r2SCAN run on Ba8Sr2Au (space group C2/m, #12) finished: mean Bader basin volume V_Bader of Ba = 58.6 Å^3, mean Bader basin volume V_Bader of Sr = 70.2 Å^3, mean Bader basin volume V_Bader of Au = 49.2 Å^3
r2SCAN run on VPd12Te3 (space group P4/mmm, #123) finished: mean Bader basin volume V_Bader of V = 10.2 Å^3, mean Bader basin volume V_Bader of Pd = 16.0 Å^3, mean Bader basin volume V_Bader of Te = 19.5 Å^3
r²SCAN+rVV10 run on C4H9B5La2O15 (space group Cc) finished: mean Bader basin volume V_Bader of La = 18.2 Å^3, mean Bader basin volume V_Bader of H = 5.1 Å^3, mean Bader basin volume V_Bader of B = 1.3 Å^3, mean Bader basin volume V_Bader of C = 7.9 Å^3, mean Bader basin volume V_Bader of O = 14.7 Å^3
r²SCAN+rVV10 run on FrCl4 (space group P1, #1) finished: mean Bader basin volume V_Bader of Fr = 42.2 Å^3, mean Bader basin volume V_Bader of Cl = 30.2 Å^3